DFT results

[DFT-PBEsol] sinoite (Si₂N₂O), -1% strain applied along the [001] axis: ΔE vs. the undeformed cell = 1.197 meV atom⁻¹, axial stress under uniaxial loading (tensile positive) = -2.979 GPa
[EAM (force field)] W5Mo4 (I4/mmm), -1% biaxial strain in the (100) plane: ΔE vs. the undeformed cell = 5.362 meV atom⁻¹, avg. in-plane stress (+ = tension) = -5.455 GPa
[DFT-r2SCAN] ZnS (P6₃mc, no. 186), +1% [11̄00] uniaxial strain, lateral dimensions fixed: ΔE vs. the undeformed cell = 0.794 meV atom⁻¹, axial stress under uniaxial loading (tensile positive) = 1.301 GPa
[PET-OMat-S (machine-learned potential)] RuO₂ (P4₂/mnm, no. 136), ε_biax = -2.25% in the (001) plane: ΔE vs. the undeformed cell = 14.61 meV atom⁻¹, avg. in-plane stress (+ = tension) = -10.26 GPa